DFT results

compound, space group, case, theory, remark, result
tetragonal RuSn₂, I4/mcm, relaxed using the r2SCAN functional, r2SCAN + Boltzmann transport with a constant mean free path, this method missed its lab check; a component's sign depends on the scattering that is assumed, "initial slope dρ_H/dB of the ordinary Hall resistivity for B ∥ a at 295 K (negative if electron-like) 1.65 ×10⁻¹⁰ m³/C; weak-field ordinary Hall constant at 295 K for a c-axis field (positive if hole-like) 1.45 ×10⁻¹⁰ m³/C; 295 K ordinary Hall coeff. (low field, avg. over directions, − for electrons, + for holes) 1.58 ×10⁻¹⁰ m³/C"
gas-phase reaction GeH3Br → GeH2 + HBr, -, -, transition-state theory on ωB97M(2)//ωB97M-V, not checked against measurements; the saddle lies below the separated products, log10 k_uni (s⁻¹) in the high-pressure limit at 200 °C -10.9; log10 k_uni (s⁻¹) in the high-pressure limit at 300 °C -6.5; log10 k_uni (s⁻¹) in the high-pressure limit at 400 °C -3.4
bare (100) facet of TiN, -, "etch step *NH + HBr(g) → Br (on 1 Ti) + *NH-H (HBr splitting its H-Br bond; once the site has reacted with 1 HBr), periodic surface cell, 1.16 nm² in area", r2SCAN+rVV10, -, "change in zero-point energy from the adsorbed state to the transition state -0.02 eV; ΔZPE of the transition state relative to the separated reactants 0.00 eV; ZPE contribution to the adsorption energy of the unreacted adsorbed state 0.02 eV; zero-point correction to ΔE_r, infinitely separated reactants to product 0.14 eV"
SiC, P63mc, "4H polytype, in shear on (10-11) along [-12-10], other stresses relaxed", DFT-r2SCAN, -, shear-induced dilatation at 1.4% shear strain 0.0 %; shear-induced dilatation at 3.5% shear strain 0.0 %; shear-induced dilatation at 7% shear strain 0.0 %; shear-induced dilatation at 10.5% shear strain 0.0 %; shear-induced dilatation at 14% shear strain 0.0 %; shear-induced dilatation at 17.5% shear strain -0.1 %
"hydroxylated monoclinic HfO2(-111), with 2.3 terminal OH and 2.3 bridging OH per nm²", -, "band of the O-C stretch of CH3 bonded to O (the lower in wavenumber of 2 such; 2 modes per cell) at the reacting site after the step O-H* + Hf(OMe)4 → O-Hf(OMe)3* + MeOH, 1.3 nm² cell", r2SCAN+rVV10, such values missed their lab check in r2SCAN+rVV10; the product may have lower forms, ν̃_harm of the band's lowest-wavenumber component 1044 cm-1; ν̃_harm of the band's highest-wavenumber component 1056 cm-1; ω_harm for an E-field along the surface normal 1055 cm-1
gas-phase reaction CH3CH2SH + cyclo[OSiH2OSiH2OSiH2OSiH2] → CH3CH2SSiH2OSiH2OSiH2OSiH2OH, -, second reactant: a molecular model of a siloxane ring of four Si; surface modeled: silica, ωB97X-D3(BJ), -, molar activation entropy from infinitely separated reactants along the singlet reaction path at 1 bar and 298 K -193.2 J/(mol K); zero-point vibrational energy contribution to the enthalpy of activation from separated reactants along the singlet path 0.9 kJ/mol
As_Si at the (011) twin boundary of MnP-type NiSi, -, 1 solute atom per 0.66 nm², DFT-r2SCAN, not checked against measurements, "E_seg at the most stable segregation site, relative to a substitutional site in bulk NiSi (negative if bound) -0.09 eV"
clean IrO₂(110) surface with an adsorbed Ir_3 cluster, -, unreacted with the surface, r2SCAN+rVV10, this method missed its lab check; the thin slab distorts, energy of the heaped or upright form less the flat-lying form 0.43 eV
"hydroxylated α-Al2O3(0001), with 15.3 bridging OH per nm²", -, "band of the O-H stretch of OH bonded to two Al and Hf (one mode per cell) at the reacting site after the step O-H* + Hf(OMe)4 → O-Hf(OMe)3* + MeOH, 1.4 nm² cell", DFT-PBEsol, not checked against measurements; the product may have lower forms, "infrared intensity I_⊥ (per cell, field perpendicular to the surface plane) 1.7 km/mol"
quartz (silica), P3₂21, "substitutional Ge on the Si site complexed with F at an interstitial site, charge 0, spin 1/2, about C1 symmetry, nucleus: O with 1 Si at 1.67 Å and 1 Ge at 1.97 Å, with the most spin", DFT-HSE06, "HSE06, which gave the structure, may spread the hole too far", a_iso(¹⁷O) -48.7 MHz; electron–nuclear dipolar coupling constant T for ¹⁷O (A∥ = A_iso + 2T) -117 MHz; ¹⁷O C_Q -10.8 MHz; η_EFG 0.68; net spin within the atom's Voronoi cell 0.719 electrons; s-projected spin magnetization within the atom's PAW sphere 0.011 electrons
cubic silver, Fm-3m, "coherent twin boundary with (111) as the twin plane, 3% tensile strain normal to the plane, including the work done against the constant normal stress", DFT-r2SCAN, not checked against measurements, fault energy per unit area 5.7 mJ/m²
fluorine-terminated bixbyite-type In₂O₃(111) with a F surface density of 3.4 nm⁻², -, "reaction In(C2H5)2* + F* + C2H6(g) → In(C2H5)3* + HF(g) at a top In atom (originally bonded to 3 O and 3 F), periodic surface cell, 1.78 nm² in area", HSE06-D3(BJ)//r2SCAN+rVV10, not checked against measurements; a state may be metastable, reaction energy of the ligand's uptake 2.34 eV
AlCl₃* → AlCl₂* + Cl* on Rh(111), -, -, RPBE//rev-vdW-DF2, this method puts whole depositions too far uphill, reaction energy for separately adsorbed reactants and products -0.14 eV
rhombohedral indium gallium zinc oxide, R3m, "substitutional Sn on the Ga site, ordered structure, +1 charge state", DFT-HSE06, its small supercell probably lowers the symmetry, Sn–O distance to the 3 nearest O neighbors 1.98 angstrom; harmonic tin–oxygen stretch constant for the 3 closest oxygen atoms 13.8 eV/Å²; 4th to 5th shortest Sn–O interatomic distance 2.01 angstrom; Sn–O stretching force constant for the 4th to 5th nearest O atoms 11.6 eV/Å²
elementary step CHCO* + * → CH* + CO* on Mo(321), -, -, harmonic transition-state theory on RPBE//rev-vdW-DF2, the saddle has no imaginary mode on a rigid slab, "decadic logarithm of the forward rate coefficient in s⁻¹ at 200 °C 5.2; decadic logarithm of the forward rate coefficient in s⁻¹ at 300 °C 6.7; decadic logarithm of the forward rate coefficient in s⁻¹ at 400 °C 7.7; 300 °C reverse rate constant per site at unit coverages, log10(k/s⁻¹) 4.5"
polar orthorhombic (Pca21) Hf0.5Zr0.5O2 with Al on 6.25% of the cation sites and compensating vacancies on 1.56% of the O sites, -, "(111) film at -1% biaxial strain, one quasi-random Hf15Zr15Al2O63 cell, uniform polarization reversal with the polar and spacer layers swapping roles", DFT (LDA), not checked against measurements, ferroelectric switching barrier 31.7 meV per formula unit; energy difference between the reversed and initial states at fixed dopant positions 20.6 meV per formula unit; spontaneous polarization P_s (half the switched charge along c) 45.6 μC cm⁻²
bare Ir(111) surface, -, "Mo atom (in MoO2; bonded to 2 O, and to 2 Ir of the surface) of the adsorbed product of the step MoO2Cl* → MoO2* + Cl* (earlier: MoO2Cl2 dissociates at its bond to Cl), at a coverage of 0.98/nm²", PBEsol ΔSCF on r2SCAN+rVV10 geometries, not checked against measurements; the product may have lower forms; less sure for a transition metal in a compound, Mo 3d5/2 core-electron binding energy shift (ΔCEBE) from Mo attached to 2 O and 2 Cl in an isolated MoO₂Cl₂ molecule after adding the work function of the surface without adsorbate -4.68 eV
the asymmetric 57° grain boundary (6 -1 -5 -9)/(-2 5 -3 -11) in hcp Ru, -, -, r2SCAN + Landauer transport, this method missed its lab check, Sharvin-corrected specific resistance 0.687 fΩ m²; average reflection probability R for electrons incident from the (6 -1 -5 -9) grain 53.9 %; average reflection probability R for electrons incident from the (-2 5 -3 -11) grain 55.2 %; G/A (Landauer) 0.7934 ×10¹⁵ S/m²
zinc-blende indium phosphide, F-43m, "substitutional Sb on the In site, charge-neutral", DFT-PBEsol, "from a small supercell, whose images affect the defect strongly; the force constants are rough", Sb self-force constant (same in all directions) 7.7 eV/Å²
"In-Ga-Zn oxide (amorphous, 3:1:2 metal atomic ratio)", -, "In atom (bonded to 5 O; to 6 O without the defect; 3.69 Å from the defect) at interstitial H (charge -1; as a hydroxyl; nearest metals Zn at 2.3 Å, In at 2.4 Å, In at 2.7 Å, In at 2.8 Å and In at 3.0 Å)", HSE06 on r2SCAN geometries, "such values missed their lab check, which had only other elements; a learned potential made the glass; metals trap two of the electrons, and in HSE06 such forms are almost never as stable as charge +1; includes a lasting rearrangement of the glass", quadrupole coupling constant C_Q of ¹¹⁵In 156 MHz
O at an interstitial site in amorphous In-Zn oxide (In:Zn = 1:3 at. ratio), -, "at a site where it rests at charge 0 as a peroxide ion, with O bonded to Zn at 2.12 Å, In at 2.16 Å, and O bonded to Zn at 1.99 Å, Zn at 2.04 Å, Zn at 2.13 Å", DFT-HSE06, "a learned potential made the glass; not checked against measurements, and a related check on crystals missed; a single hole may be bound too weakly; one site in one model", effective U parameter (correlation energy) -0.51 eV
β-silicon nitride, -, "substitutional Sb on the Si site, +1 charge state, 1 × 10²⁰ defects per cm³, excluding phonon scattering by free carriers", r2SCAN + T-matrix and Boltzmann transport, this method missed its lab check on dopants that give free carriers; the defect's scattering is probably a little low; this method makes the pure crystal's conductivity far too high, average rate of phonon scattering by defects at 2 THz from bond-stiffness changes alone 0.29 ns⁻¹; average rate of phonon scattering by defects at 3 THz from bond-stiffness changes alone 4.3 ns⁻¹; average rate of phonon scattering by defects at 4 THz from bond-stiffness changes alone 6.5 ns⁻¹; average rate of phonon scattering by defects at 6 THz from bond-stiffness changes alone 48 ns⁻¹; average rate of phonon scattering by defects at 8 THz from bond-stiffness changes alone 100 ns⁻¹; average rate of phonon scattering by defects at 12 THz from bond-stiffness changes alone 93 ns⁻¹
single Ru adatom on bare wurtzite ZnO(10-10), -, -, r2SCAN+rVV10, "this method missed its lab check on barriers; the adatom is metastable, as it's lower once it enters or rearranges the surface; it may sink or react before it hops; functionals disagree on its spin", hopping diffusion barrier along the second easiest direction 1.023 eV
reaction Co(CH3C(O)CHC(CH2)O)(acac)* → Co(acac)* + CH3C(O)CHC(CH2)O* on Al/Co-terminated CoAl(110), -, acac: acetylacetonate, harmonic transition-state theory on rev-vdW-DF2, "this method missed its lab check on barriers; the program warned about an electronic state; the barrier may be far too high, as the path may not begin at the reactant's lowest pose; DFT didn't follow the whole path", "decadic logarithm of the forward rate coefficient in s⁻¹ at 200 °C 6.3; decadic logarithm of the forward rate coefficient in s⁻¹ at 300 °C 7.6; decadic logarithm of the forward rate coefficient in s⁻¹ at 400 °C 8.4; 300 °C reverse rate constant per site at unit coverages, log10(k/s⁻¹) 3.5"